When monoclinic Cu2HgGeS3Te(010) [No. 8] (7.9 Å thick film) is calculated with HSE, the electron affinity (EA) is 4.02 eV.

When orthorhombic AgInTe2(010) [No. 33] (9.1 Å thick film) is calculated with HSE, the electron affinity (EA) is 3.80 eV.

We ran GGA-PBEsol on orthorhombic SmOF(001) [No. 62] (6.8 Å thick film) and found that its electron affinity (EA) is 4.60 eV.

When hexagonal K3Bi(0001) [No. 194] (16.3 Å thick film) is calculated with r²SCAN+SOC, the electron affinity (EA) is 1.96 eV.

When monoclinic ordered InP0.5Sb0.5(100) [No. 5] (17.5 Å thick film) is calculated with HSEsol (remark: doubtful: the k-mesh, or the interpolation on it, may be too coarse), the electron affinity (EA) is 3.94 eV.

When an atomically thin sheet of monoclinic ordered Sb2SSe0.5Te1.5 [No. 8] (1 monolayer) is calculated with r²SCAN+D3(BJ) (remark: doubtful), the electron affinity (EA) is 4.92 eV.

We ran HISS on tetragonal NaMg2InSe4(100) [No. 121] (15.6 Å thick film) and found that its electron affinity (EA) is 4.06 eV.

When a film with its surfaces parallel to the (100) planes of SrTiN2 (thickness: approx. 10 Å) is calculated with HISS+SOC, the electron affinity (EA) is 1.26 eV.

When an atomically thin sheet of monoclinic ordered Hf0.5Ti0.5S0.5Se1.5 [No. 12] (1 monolayer) is calculated with HSE06+D3, the electron affinity (EA) is 5.23 eV.

When monoclinic AuSnSbTe3(010) [No. 11] (4.3 Å thick film) is calculated with GGA-PBEsol, the electron affinity (EA) is 4.11 eV.

We ran HSE on tetragonal Ga2SiSe(110) [No. 122] (10.0 Å thick film) and found that its electron affinity (EA) is 4.07 eV.

We ran r²SCAN+D3(BJ) on a sheet of MgMn2O8 [P-3m1] (3 layers) and found that its electron affinity (EA) is 6.83 eV.

We ran HSE on orthorhombic ordered Cd0.2Hg0.8Te(010) [No. 44] (11.5 Å thick film) and found that its electron affinity (EA) is 4.05 eV.

We ran r²SCAN on orthorhombic AgGaS2(010) (4.0 Å thick film) and found that its electron affinity (EA) is 3.52 eV.

When an atomically thin sheet of rhombohedral MgPSe3 [No. 148] (N = 3 layers) is calculated with HSE06+D3, the electron affinity (EA) is 3.54 eV.

When orthorhombic Ba2PbF6(100) [No. 71] (4.3 Å thick film) is calculated with LDA, the electron affinity (EA) is 0.73 eV.

When the (010) surface of LaPbO2Cl [P21/m] (8.2 Å film) is calculated with SCAN, the electron affinity (EA) is 2.03 eV.

When trigonal InAl2NAs2(11-20) [No. 156] (9.6 Å thick film) is calculated with GGA-PBEsol, the electron affinity (EA) is 4.64 eV.

When the (100) surface of In4AlAs2Sb3 [Imm2] (4.4 Å film) is calculated with HSE, the electron affinity (EA) is 3.54 eV.

When an atomically thin sheet of trigonal HfW2O8 [No. 164] (1 monolayer) is calculated with HSE06+D3, the electron affinity (EA) is 4.78 eV.

When rhombohedral Rb2HfCl6(0001) [No. 148] (11.6 Å thick film) is calculated with N12-SX, the electron affinity (EA) is 2.09 eV.

When an atomically thin sheet of monoclinic In3Ga3S2Te4 [No. 8] (1 monolayer) is calculated with rVV10, the electron affinity (EA) is 4.41 eV.

When a film with its surfaces parallel to the (101) planes of BaCaAsF (thickness ≈ 8 Å, indices referred to the ordered cell) is calculated with PBEsol+D3, the electron affinity (EA) is 1.24 eV.

When an atomically thin sheet of monoclinic ZrPt2Se5Te [No. 8] (N = 3 layers) is calculated with rVV10 (remark: doubtful), the electron affinity (EA) is 4.70 eV.

We ran GGA-PBEsol on monoclinic LaY3S6(010) [No. 11] (7.9 Å thick film) and found that its electron affinity (EA) is 3.70 eV.

We ran PBEsol+U on monoclinic TiRuO3(110) [No. 11] (10.8 Å thick film) and found that its electron affinity (EA) is 4.24 eV.

We ran HSE on monoclinic ordered Cd0.6Zn0.4S0.6Te0.4(010) [No. 8] (8.3 Å thick film) and found that its electron affinity (EA) is 3.59 eV.

We ran TM on monoclinic B5As3Sb2(100) [No. 5] (7.8 Å thick film) and found that its electron affinity (EA) is 4.81 eV.

When monoclinic Li2CaI4(110) [No. 12] (17.3 Å thick film) is calculated with r²SCAN, the electron affinity (EA) is 2.46 eV.

When orthorhombic KTl2Br3(010) [No. 71] (6.5 Å thick film) is calculated with HSE, the electron affinity (EA) is 1.88 eV.

When the (100) surface of AgBiSTe [P4/nmm] (4.7 Å film) is calculated with r²SCAN+SOC, the electron affinity (EA) is 4.73 eV.

We ran r²SCAN+D3(BJ) on cubic Ba2LaRhO6(110) [No. 225] (6.0 Å thick film) and found that its electron affinity (EA) is 3.15 eV.